According to DFT-r2SCAN, the V_Ru–Cl complex in RuO2 [P4_2/mnm, tetragonal] (Cl uptake from HCl with H2 evolution, at a site bordered by 1 O, counting the cost of creating the vacancy by moving one Ru to its elemental phase) (remark: not checked against measurements; run without spin, though r2SCAN would give the crystal moments) has a solution energy without ZPE correction of 6.71 eV and a ZPE-corrected solution energy of 6.72 eV. According to RPBE on r2SCAN geometries, an osmium atom occupying a tantalum lattice site in TaN [P-62m, hexagonal] (most stable of the symmetry-inequivalent sites, chemical-potential limits from the pure elements or the onset of spontaneous vacancies, other compounds neglected) (remark: not checked against measurements; may not be converged with the cell's size) has a heat of solution of bulk osmium at the Ta-rich limit of 3.85 eV and a heat of solution of bulk osmium at the N-rich limit of 1.88 eV. According to optB86b-vdW on r2SCAN geometries, a zirconium atom occupying a hafnium lattice site in HfB2 [P6/mmm, hexagonal] (remark: not checked against measurements; may not be converged with the cell's size) has a defect formation energy of dissolved Zr, chemical potentials fixed by bulk Zr and bulk Hf of -0.03 eV. According to DFT-r2SCAN, a bromine interstitial in RhSi [Pnma, orthorhombic] (minimum-energy configuration, Br_Si plus kicked-out Si, Br coordination 6 Rh + 4 Si, off-lattice host Si, μ_Br from HBr (reactant) and H2 (product)) (remark: not checked against measurements; the lowest interstitial has a host atom off its site, which may take a high barrier to reach; the small cell strains the interstitial, raising its energy) has a solution energy without ZPE correction of 6.11 eV and a ZPE-corrected solution energy of 6.11 eV. At the RPBE on r2SCAN geometries level, amorphous W2C with one added La atom (optimized from starting points in the largest free-volume pockets, avg. over sites) (remark: not checked against measurements; a learned potential made the glass) shows an incorporation energy with respect to bulk La of 2.37 eV. At the RPBE on r2SCAN geometries level, a niobium atom occupying a titanium lattice site in TiAl3 [I4/mmm, tetragonal] (element-rich limits at μ_i = μ_i(pure element) or where a vacancy formation energy reaches zero, other compounds neglected) (remark: not checked against measurements) shows a heat of solution of bulk niobium at the Ti-rich limit of -0.13 eV and a heat of solution of bulk niobium at the Al-rich limit of -1.68 eV. At the optB86b-vdW on r2SCAN geometries level, Pd on Si's site in Mo3Si [Pm-3n] (remark: not checked against measurements) shows a defect formation energy of dissolved Pd, chemical potentials fixed by bulk Pd and bulk Si of 1.35 eV. According to r2SCAN+rVV10 on r2SCAN geometries, amorphous AlN with one added Ti atom (total cell charge 0, mean over cells of the lowest-energy site) (remark: not checked against measurements; a learned potential made the glass) has an incorporation energy with respect to bulk Ti of 0.80 eV and a dissolution energy with respect to a free Ti atom of -4.08 eV. At the r2SCAN+rVV10 on rescaled r2SCAN geometries level, the V_Zr–Cl complex in ZrSi2 [Cmcm, orthorhombic] (Cl at Zr vacancy, 3 Zr and 7 Si neighbours, host Si displaced off lattice sites, vacancy formation included, Cl2 gas and elemental Zr references) (remark: not checked against measurements) shows a solution energy without ZPE correction of 5.14 eV and an energy of dissolution (r2SCAN ZPVE included) of 5.16 eV. According to DFT-r2SCAN, a boron interstitial in ZrC [Fm-3m, cubic] (ground-state configuration, B adjacent to 3 C and 1 Zr, for B2H6 reacting to give dissolved B and free H2) (remark: not checked against measurements) has a solution energy without ZPE correction of 2.67 eV and a ZPE-corrected solution energy of 2.35 eV. According to DFT-r2SCAN, an oxygen interstitial in Re [P6_3/mmc, hexagonal] (most favorable position, O 4-fold coordinated by Re, with respect to O in gaseous O2) (remark: this method missed its lab check on heats of solution) has a solution energy without ZPE correction of 0.02 eV and a ZPE-corrected solution energy of 0.10 eV. According to DFT-r2SCAN, a sodium atom occupying a gold lattice site in AuAl2 [Fm-3m, cubic] (element-rich limits at μ_i = μ_i(pure element) or where a vacancy formation energy reaches zero, other compounds neglected) (remark: not checked against measurements) has a heat of solution of bulk sodium at the Au-rich limit of 4.50 eV and a heat of solution of bulk sodium at the Al-rich limit of 3.05 eV. At the rev-vdW-DF2 on r2SCAN+rVV10 geometries level, one H2 molecule in a-SnO2 (most favorable site in one cell, center to nearest glass atom 2.32 Å before insertion, shortest contact after insertion 2.01 Å for H–O) (remark: not checked against measurements; a learned potential made the glass; for the intact gas, which may also react with the glass) shows an E(host + dissolved gas) − E(host) − E(free gas) of 0.31 eV. According to PBEsol on r2SCAN geometries, a zinc atom occupying a molybdenum lattice site in MoN [Pnma, orthorhombic] (remark: not checked against measurements; the perfect host can distort, which makes this less sure) has a defect formation energy of dissolved Zn, chemical potentials fixed by bulk Zn and bulk Mo of 1.54 eV. According to PBEsol on r2SCAN geometries, an indium atom occupying a molybdenum lattice site in MoSi2 [I4/mmm, tetragonal] (element-rich limits at μ_i = μ_i(pure element) or where a vacancy formation energy reaches zero, other compounds neglected) (remark: not checked against measurements; may not be converged with the cell's size) has a heat of solution of bulk indium at the Mo-rich limit of 5.29 eV and a heat of solution of bulk indium at the Si-rich limit of 3.48 eV. According to PBE0-D3(BJ) on r2SCAN+rVV10 geometries, one HF molecule in amorphous GeS2 (at one cell's lowest site, centred 3.19 Å from the nearest atom of the undisturbed glass, closest contact H to S 2.21 Å) (remark: not checked against measurements; a learned potential made the glass) has an E(host + dissolved gas) − E(host) − E(free gas) of -0.42 eV. According to PBEsol on r2SCAN geometries, an yttrium atom occupying a rhodium lattice site in RhAl [Pm-3m, cubic] (remark: not checked against measurements; may not be converged with the cell's size) has a defect formation energy of dissolved Y, chemical potentials fixed by bulk Y and bulk Rh of 3.85 eV. At the PBE0-D3(BJ) on r2SCAN+rVV10 geometries level, one He atom in amorphous Y2Si2O7 (at one cell's lowest site, centred 2.54 Å from the nearest atom of the undisturbed glass, closest contact He to Y 2.54 Å) (remark: not checked against measurements; a learned potential made the glass) shows an E(host + dissolved gas) − E(host) − E(free gas) of 0.03 eV. At the RPBE on r2SCAN geometries level, a rhodium atom occupying a titanium lattice site in Ti5Si3 [P6_3/mcm, hexagonal] (most stable of the symmetry-inequivalent sites) (remark: not checked against measurements) shows a defect formation energy of dissolved Rh, chemical potentials fixed by bulk Rh and bulk Ti of 0.01 eV. According to DFT-r2SCAN, an extra Be atom in fluorosilicate glass (SiOF) with 7% F (q = +1, midgap Fermi level, mean over the most stable site in each supercell) (remark: not checked against measurements; the glass is a bond-switching model) has an incorporation energy with respect to bulk Be of 1.77 eV and a dissolution energy with respect to a free Be atom of -2.02 eV. According to PBEsol on r2SCAN geometries, an iron atom occupying a titanium lattice site in Ti2N [P4_2/mnm, tetragonal] (remark: not checked against measurements) has a defect formation energy of dissolved Fe, chemical potentials fixed by bulk Fe and bulk Ti of 2.16 eV. According to r2SCAN+rVV10 on rescaled r2SCAN geometries, the V_Ti–Cl complex in TiAl [P4/mmm, tetragonal] (4 Ti and 4 Al around Cl, one Al hop giving V_Al + Al_Ti, vacancy E_f included, Cl uptake from HCl with H2 evolution, removed Ti relative to its elemental phase) (remark: not checked against measurements; run without spin, though r2SCAN would give the crystal moments) has a solution energy without ZPE correction of 2.38 eV and an energy of dissolution (r2SCAN ZPVE included) of 2.38 eV. At the DFT-r2SCAN level, a scandium atom occupying a palladium lattice site in Pd2Si [P-62m, hexagonal] (most stable of the symmetry-inequivalent sites) (remark: not checked against measurements) shows a defect formation energy of dissolved Sc, chemical potentials fixed by bulk Sc and bulk Pd of -0.84 eV. At the optB86b-vdW on r2SCAN geometries level, a hafnium atom occupying a tungsten lattice site in WC [P-6m2, hexagonal] (remark: not checked against measurements; may not be converged with the cell's size) shows a defect formation energy of dissolved Hf, chemical potentials fixed by bulk Hf and bulk W of 0.68 eV.